| Compound | Symmetry | Case | Method | Remark | Result |
|---|---|---|---|---|---|
| SnSi4C5 | R3m | - | GFN1-xTB (tight binding) | - | hole mass (harmonic mean over directions) 1.187 m_e; shear modulus (Hill average) 122.1 GPa; Young's modulus (Hill average) 304.2 GPa; elastic constant C11 396.5 GPa; elastic constant C12 127.8 GPa |
| ordered SnS0.5Se1.5 | P-3m1 | (0001) biaxial strain, ε∥ = +1%, ε⊥ = 0 | r²SCAN+D3(BJ) | - | hole mass (harmonic mean over directions) 0.804 m_e; energy relative to the unstrained cell 2.203 meV/atom; mean in-plane stress, positive in tension 1.420 GPa |
| LaYAl2O6 | R32 | -1% biaxial strain in the (0001) plane | LAK | - | hole mass (harmonic mean over directions) 1.701 m_e; energy relative to the unstrained cell 3.577 meV/atom; mean in-plane stress, positive in tension -5.011 GPa |
| MgCd2Se3 | P3m1 | +4.5% uniaxial strain parallel to [1-100] | PBEsol | - | hole mass (harmonic mean over directions) 0.221 m_e; energy relative to the unstrained cell 7.604 meV/atom; uniaxial stress, positive in tension 2.104 GPa |
| ZnSrO2 | P3m1 | at 0.5 GPa | GLLB-SC | doubtful | hole mass (harmonic mean over directions) 2.659 m_e |
| ordered Sc0.4In0.2Al0.4N | Immm | -3% uniaxial strain parallel to [100] | r²SCAN | - | hole mass (harmonic mean over directions) 0.522 m_e; energy relative to the unstrained cell 13.69 meV/atom; uniaxial stress, positive in tension -13.90 GPa |
| alpha-Si3N4 | P31c | - | BLYP | - | hole mass (harmonic mean over directions) 1.450 m_e |
| GeSiN2O | P2_1 | - | PBEsol | doubtful | hole mass (harmonic mean over directions) 7.468 m_e |